First-principles data

Calculations on a surface W atom (bonded to 10 W, and to O of the adsorbate; 0.1 Å above the adsorbate-free surface's top heavy atom) beside reacted W(CO)6 (split into C5O5W (on W) and CO (on W)) on adsorbate-free W (110) facet (coverage 0.88 × 10¹⁴ cm⁻²) with r2SCAN+rVV10 (remark: other products may be lower) yield a length of the shortest tungsten–tungsten bond of 2.71 Å, a largest bonded W–W distance of 3.19 Å and a W–O bond length to the adsorbate of 2.26 Å.